Calculated properties

At the HSEsol level, MgGeF$_4$ (No. 1) (remark: doubtful) shows a mean electron effective mass of 1.67 m_e.
According to r2SCAN, the (100) surface plane of Sr-Pd-Au-Sn compound SrPdAuSn$_2$ (No. 129) (film thickness 7.0 Å) has a theoretical band gap of 0.00 eV.
According to PBEsol, scandium bismuth telluride (Sc$_2$BiTe) (No. 166) has a density of states within about 0.2 eV of the Fermi level of 0.544 states/eV per atom and a mean Fermi velocity of 4.706 10⁵ m/s.
At the BEEF-vdW level, a film, in (001) orientation, of Ti-Co compound TiCo (~8 Å thick) shows a theoretical band gap of 0.00 eV.
At the r2SCAN level, a vanadium substitutional on Sb in permingeatite (Cu$_3$SbSe$_4$) (substitution level 1/4) shows a substitution energy of -1.45 eV.
At the LDA level, the (11-20) surface plane of CuGeAsSe (No. 160) (film thickness 7.9 Å) shows an ionization energy of 5.22 eV.
According to r2SCAN, the (11-20) surface of WC-type ZrSe (P-6m2) (15.9 Å film) has an ionization energy of 3.44 eV.
According to LDA, a neutral Ga-on-Sn antisite in Y6GaSn2 (P-62m) (27-atom cell) has a density of states within about 0.4 eV of the Fermi level of 1.385 states/eV per atom.
According to PBEsol, ScCo$_6$Ge$_4$Si$_2$ (No. 191) has an elastic constant C33 of 471.5 GPa, an elastic constant C44 of 100.4 GPa, a Poisson's ratio (Hill average) of 0.244, a longitudinal speed of sound in a polycrystal of 6.765 km/s, a transverse speed of sound in a polycrystal of 3.938 km/s and an elastic Debye temperature of 563.4 K.
According to r2SCAN, the Ti-V-Pd-Au compound Ti$_8$V$_4$Pd$_3$Au (No. 8) has a formation energy of -0.29 eV/atom.
At the HSE06 level, K substituting for La (12-fold site) in La2Sn5 (P2/m) (1 in 8) (remark: doubtful) shows a substitution energy of 2.66 eV.
At the rev-vdW-DF2 level, neutral Te on the Hf site (Te$_{\mathrm{Hf}}$) in hafnium niobium telluride (Hf$_2$NbTe$_2$) (No. 139) (relative to the pure elements, supercell of 25 atoms) shows a formation energy of 0.99 eV.
At the PBEsol level, an In substitutional on Mg (In$_{\mathrm{Mg}}$) in magnesium cobalt arsenide (MgCoAs) (No. 62) (substitution level 1/8) shows a density of states within about 0.4 eV of the Fermi level of 0.607 states/eV per atom, a spin polarisation near the Fermi level of 1.90 %, a net spin moment of the cell of 2.53 μB and a largest spin moment on one atom of 0.354 μB.
At the PBEsol level, the (100) surface plane of magnesium mercury selenide (MgHg$_2$Se$_3$) (No. 44) (film thickness 4.3 Å) shows a surface energy of 0.24 J/m2.
According to LDA, calcium palladium germanide (CaPdGe) (No. 14) (remark: doubtful: it includes the strain energy of another functional's geometry) has a formation energy of -0.83 eV/atom.
At the r2SCAN level, the Yb-Hg compound YbHg$_3$ (No. 194) shows a volume of 23.7 Å³/atom.